{"formula": "trigonal Zr5Te6(11-20) on a δ-Ni2Si(100) substrate", "xc": "r²SCAN+rVV10", "interface separation energy [J m-2]": 2.72, "minimum atom–atom distance between film and substrate [Å]": 2.45, "contact potential difference Φ(film) − Φ(substrate) [eV]": -0.780}
{"formula": "rhombohedral KNdS2(10-11) on a tetragonal SnO2(100) substrate", "xc": "r²SCAN+rVV10", "interface separation energy [J m-2]": 0.769, "minimum atom–atom distance between film and substrate [Å]": 2.42, "interface dipole potential step ΔV [eV]": -2.11}
{"formula": "tetragonal Pd4Se(100) on a hexagonal Ru(10-10) substrate", "xc": "r²SCAN+rVV10", "interface separation energy [J m-2]": 4.16, "minimum atom–atom distance between film and substrate [Å]": 2.58, "contact potential difference Φ(film) − Φ(substrate) [eV]": 0.0449}
{"formula": "F-43m BN(110) on Cc Cu2GeS3(010)", "xc": "r²SCAN+rVV10 with HSE06 band edges", "Ev(film) - Ev(substrate) [eV]": -2.23, "Ec(film) - Ec(substrate) [eV]": 2.33}
{"formula": "P63/mmc Pm(0001) on P-4m2 CdZnTe2(112) [zincblende (110)]", "xc": "r²SCAN+rVV10", "minimum atom–atom distance between film and substrate [Å]": 2.89, "interface dipole potential step ΔV [eV]": -0.673}
{"formula": "orthorhombic Mo2C(101)/hexagonal CaAgP(0001) contact", "xc": "r²SCAN+rVV10 with HSE06 band edges", "remark": "this method failed a lab check: a barrier's change between two metals on one substrate", "electron Schottky barrier [eV]": -0.159, "hole Schottky barrier [eV]": 0.301}
{"formula": "Pm-3m VRh3(100) on Pm-3m NbRh3(100), fit 2", "xc": "r²SCAN+rVV10", "interface separation energy [J m-2]": 6.33, "minimum atom–atom distance between film and substrate [Å]": 2.65, "contact potential difference Φ(film) − Φ(substrate) [eV]": 0.315}
{"formula": "tetragonal BaWO4(001) on a cubic BaSnO3(100) substrate", "xc": "r²SCAN+rVV10 with HSE06 band edges", "Ev(film) - Ev(substrate) [eV]": -1.14, "Ec(film) - Ec(substrate) [eV]": 2.49}
{"formula": "trigonal ZrTe2(0001) on a cubic TiN(100) substrate", "xc": "r²SCAN+rVV10", "interface separation energy [J m-2]": 0.802, "minimum atom–atom distance between film and substrate [Å]": 3.00, "contact potential difference Φ(film) − Φ(substrate) [eV]": 2.13}
{"formula": "α-Li3N(10-10) on a rhombohedral Al2O3(11-23) substrate", "xc": "r²SCAN+rVV10 with HSE06 band edges", "Ev(film) - Ev(substrate) [eV]": 3.61, "Ec(film) - Ec(substrate) [eV]": -2.58}
{"formula": "hexagonal Ta2AlC(0001) on a rhombohedral CaCN2(01-12) substrate, coincidence cell 2", "xc": "r²SCAN+rVV10", "remark": "this method failed a lab check: work of separation", "interface separation energy [J m-2]": 1.35}
{"formula": "Pnma Ca2Ge(100) on F-43m BP(110)", "xc": "r²SCAN+rVV10", "interface separation energy [J m-2]": 1.04, "minimum atom–atom distance between film and substrate [Å]": 2.80, "interface dipole potential step ΔV [eV]": -2.53}
{"formula": "R-3m KHoS2(10-14) on Cmc21 Si2N2O(110)", "xc": "r²SCAN+rVV10", "interface separation energy [J m-2]": 1.14, "minimum atom–atom distance between film and substrate [Å]": 2.18, "interface dipole potential step ΔV [eV]": -1.47}
{"formula": "1L-PtSTe/1L-WSeTe", "xc": "HSE06 with r²SCAN's spin-orbit shift", "calculated energy gap of the bottom layer [eV]": 1.49, "calculated energy gap of the top layer [eV]": 1.23}
{"formula": "orthorhombic Mg2SiO4(100) on a cubic MgAl2O4(111) substrate", "xc": "r²SCAN+rVV10", "interface separation energy [J m-2]": 3.05, "minimum atom–atom distance between film and substrate [Å]": 1.86, "interface dipole potential step ΔV [eV]": -0.129}
{"formula": "trigonal Ti3O(0001) on a cubic CsBr(100) substrate", "xc": "r²SCAN+rVV10", "remark": "this method failed a lab check: work of separation", "interface separation energy [J m-2]": 0.901}
{"formula": "Ti5Al2C3", "sg": "R-3m, no. 166", "xc": "DFT (r2SCAN)", "K0 [GPa]": 159}
{"formula": "Fm-3m ScN(100) on P63mc CdSe(10-10)", "xc": "r²SCAN+rVV10 with HSE06 band edges", "Ev(film) - Ev(substrate) [eV]": 0.379, "Ec(film) - Ec(substrate) [eV]": -0.155}
{"formula": "tetragonal BaZrN2(001) on a cubic SrTiO3(100) substrate", "xc": "r²SCAN+rVV10 with HSE06 band edges", "Ev(film) - Ev(substrate) [eV]": 1.40, "Ec(film) - Ec(substrate) [eV]": 0.0434}
{"formula": "monolayer α-In2Se3 (tetrahedral In down) on Au(111)", "xc": "r²SCAN+rVV10 with HSE06 band edges", "remark": "this method failed a lab check: a barrier's change between two contacts, against spectra", "electron Schottky barrier [eV]": 0.510, "hole Schottky barrier [eV]": 1.03}
{"formula": "tetragonal SrWO4(101) on a rhombohedral AlF3(01-12) substrate", "xc": "r²SCAN+rVV10 with HSE06 band edges", "Ev(film) - Ev(substrate) [eV]": 3.14, "Ec(film) - Ec(substrate) [eV]": -1.66}
{"formula": "orthorhombic AlTaO4(010) on a trigonal SiO2(10-11) substrate, coincidence cell 2", "xc": "r²SCAN+rVV10 with HSE06 band edges", "Ev(film) - Ev(substrate) [eV]": 0.581, "Ec(film) - Ec(substrate) [eV]": -2.30}
{"formula": "NbSi2 on Ge(100)", "xc": "r²SCAN with HSE06 band edges", "electron Schottky barrier [eV]": 0.595, "hole Schottky barrier [eV]": 0.0574}
{"formula": "P42/nmc HfO2(001) on Fm-3m HgF2(100)", "xc": "r²SCAN+rVV10 with HSE06 band edges", "Ev(film) - Ev(substrate) [eV]": 0.687, "Ec(film) - Ec(substrate) [eV]": 4.51}
{"formula": "Fm-3m Al(111) on C2/m NiPS3(001)", "xc": "r²SCAN+rVV10", "minimum atom–atom distance between film and substrate [Å]": 3.26, "interface dipole potential step ΔV [eV]": -0.598}
{"formula": "hexagonal NiAs(10-10)/orthorhombic Ba2ZnAs2(010) contact", "xc": "r²SCAN+rVV10 with HSE06 band edges", "remark": "this method failed a lab check: a barrier's change between two metals on one substrate", "electron Schottky barrier [eV]": 0.898, "hole Schottky barrier [eV]": 0.218}
{"formula": "R-3 CaSnF6(01-12) on Pca21 ZrO2(210)", "xc": "r²SCAN+rVV10 with HSE06 band edges", "Ev(film) - Ev(substrate) [eV]": -3.36, "Ec(film) - Ec(substrate) [eV]": -0.892}
{"formula": "α-Ti3SiC2(0001) on a rhombohedral La4Ti3O12(0001) substrate", "xc": "r²SCAN+rVV10", "remark": "this method failed a lab check: work of separation", "interface separation energy [J m-2]": 2.16}
{"formula": "Pnma Ca3SiO(001) on Fd-3m Ge(110), fit 2", "xc": "r²SCAN+rVV10", "interface separation energy [J m-2]": 1.83, "minimum atom–atom distance between film and substrate [Å]": 2.27, "interface dipole potential step ΔV [eV]": -2.35}
{"formula": "orthorhombic CaZrO3(001) on a perovskite YScO3(001) substrate", "xc": "r²SCAN+rVV10", "interface separation energy [J m-2]": 3.22, "minimum atom–atom distance between film and substrate [Å]": 2.08, "interface dipole potential step ΔV [eV]": -0.116}
{"formula": "hexagonal Zr(0001)/orthorhombic Sb2Se3(100) contact", "xc": "r²SCAN+rVV10 with HSE06 band edges", "remark": "this method failed a lab check: a barrier's change between two metals on one substrate", "electron Schottky barrier [eV]": 0.490, "hole Schottky barrier [eV]": 0.851}
{"formula": "orthorhombic NiSi(001) on a tetragonal BaSe3(001) substrate", "xc": "r²SCAN+rVV10", "minimum atom–atom distance between film and substrate [Å]": 2.24, "interface dipole potential step ΔV [eV]": -1.02}